With r²SCAN+rVV10, we obtain for a C atom (bonded to H and 2 C, and to Cu of the surface; one of 4 alike) of intact adsorbed CpH on Cu(111) (clean surface) (1.14 nm⁻² coverage) a bond length C-H of 1.08 Å, a shortest bond length C-C of 1.40 Å, a longest bond length C-C of 1.51 Å, a bond length C-Cu (to the surface) of 2.20 Å and a height above the adsorbate-free surface's top heavy atom of 2.3 Å.